We ran r²SCAN+U on the Er2Mn2O7(211) surface (space group Fd-3m, no. 227) (terminated by a half layer of ErMn over 2 O) and found that its outward shift δz of outer Er atoms with respect to mid-slab is -0.36 Å and its outward shift δz of outer Mn atoms with respect to mid-slab is -0.71 Å. We ran r²SCAN with HSE06 band edges on Mo on Ti's site in tetragonal BaTiO3 (space group P4mm) (remark: further charges may be stable; By its imaginary polar vibration the perfect crystal would distort at 0 K, and these numbers are for the undistorted form) and found that its E(+/2+) - E_VBM is 2.46 eV, its E_CBM - E(+/2+) is 0.85 eV, its E(-/+) - E_VBM is 2.73 eV and its E_CBM - E(-/+) is 0.58 eV. We ran r²SCAN+rVV10 on the ordered Sc2Te2.5Se0.5(100) surface (space group C2/m, no. 12) (terminated by ScTe2 over Sc2TeSe) and found that its surface formation energy is 0.4 J m-2. We ran r²SCAN on a fluorine–vacancy defect pair (F(i)–Vac(Ca)) in cubic CaF2 and found that its pair binding energy ((Vac(Ca)–F(i))′ formed from Vac(Ca)′ + F(i)^×, positive = bound) is 0.83 eV and its pair binding energy ((Vac(Ca)–F(i))′′ formed from Vac(Ca)′′ + F(i)^×, positive = bound) is 0.42 eV. We ran r²SCAN with HSE06 band edges on Cr vacancy in CaCrO4 (space group I41/amd) and found that its E(+/2+) - E_VBM is 0.63 eV, its E_CBM - E(+/2+) is 3.06 eV, its E(0/+) - E_VBM is 2.87 eV and its E_CBM - E(0/+) is 0.83 eV. When the La2Rh3Ir(0001) surface (space group R-3m, no. 166) (terminated by La over 3 Rh) is calculated with r²SCAN, the electron work function is 2.0 eV. We ran r²SCAN+rVV10 with HSE06 band edges on Pb on Tl's site in Li3TlTiS4 (space group P-43m) (in the growth that favours it most) (remark: further charges may be stable) and found that its midgap formation energy is 0.39 eV. We ran r²SCAN+rVV10 with HSE06 band edges on a zinc vacancy defect in ordered ZnTe0.5Se0.5 (space group P-4m2, no. 115) (growth conditions giving the lowest defect formation energy) and found that its energy of formation for net charge +2 with the electron chemical potential at the VBM is 2.17 eV, its energy of formation for net charge 0 with the electron chemical potential at the VBM is 2.05 eV, its energy of formation for net charge -1 with the electron chemical potential at the VBM is 2.22 eV and its energy of formation for net charge -2 with the electron chemical potential at the VBM is 2.93 eV.